Calculated properties

Q: What does MS0 give for Ti3WRu2 (P4/mmm) (remark: doubtful: it includes the strain energy of another functional's geometry)?
A: The ΔH_f is -0.58 eV per atom.

Task: estimate the HSE result for ordered Mg₀.₂₅Zn₀.₇₅S₀.₇₅Se₀.₂₅(112̄0) surface (No. 156) (5.8 Å film).
Answer: average nearest-neighbour interatomic distance 2.318 Å, distance between the top and bottom atomic planes of the slab 4.370 Å and minimum interatomic distance 2.250 Å